Calculated properties

TiNiGeSi (space group Pm) by MACE-MPA-0 (machine-learned potential) => ΔEf -0.38 eV/atom
CsLaO2 (space group P4mm) by MACE-MPA-0 (machine-learned potential) (remark: doubtful: it relaxed to a cell whose proportions differ from the given one's by over 8%) => ΔEf -2.37 eV/atom
CuAl4 (space group Ccce) by PET-OMAD-S (machine-learned potential) => ΔEf 0.00 eV/atom
ordered MnS0.5Se0.5 (space group R-3m) by DFT-r2SCAN (remark: doubtful: it includes the strain energy of another functional's geometry) => ΔEf -0.97 eV/atom
ordered Mg0.125Cd0.875S0.75Se0.25 (space group P3m1) by DFT (LDA) (remark: doubtful: it includes the strain energy of another functional's geometry) => ΔEf -0.71 eV/atom
zinc-blende manganese selenide (space group F-43m) by AM05 (remark: not the ground state) => ΔEf -0.10 eV/atom [measured: MnSe (α, Fm-3m): formation enthalpy = -171.5 kJ/mol (298.15 K)]
CuCd2GaS4 (space group I-42m) by DFT-PBE => ΔEf -0.60 eV/atom
NaLaZr2O6 (space group Cm) by DFT-r2SCAN (remark: doubtful: it includes the strain energy of another functional's geometry) => ΔEf -3.49 eV/atom
KAlF4 (potassium tetrafluoroaluminate) (space group I-4m2) by SCAN => ΔEf -3.54 eV/atom
Hf2TaC3 (space group Immm) by PET-OMAD-S (machine-learned potential) => ΔEf -0.96 eV/atom
MgCdZnO3 (space group P-3m1), P-3m1 ordering, 33% unlike pairs by SevenNet-l3i5 (machine-learned potential) => ΔEf -1.64 eV/atom
In3Ga3N4Sb2 (space group Cm) by PET-MAD-S 1.6+D3(BJ) (machine-learned potential) => ΔEf -0.08 eV/atom
AgFeOTe (space group R3m) by DFT-PBE (remark: not the ground state) => ΔEf -0.26 eV/atom
Pb2BiVO6 (space group Pmm2) by DFT-PBEsol => ΔEf -1.59 eV/atom
ordered Ba0.5Sr0.5F2 (space group Imma) by SevenNet-0+D3(BJ) (machine-learned potential) => ΔEf -3.95 eV/atom
CaAg4Bi2 (space group R-3m) by DFT-r2SCAN (remark: doubtful: it includes the strain energy of another functional's geometry) => ΔEf -0.21 eV/atom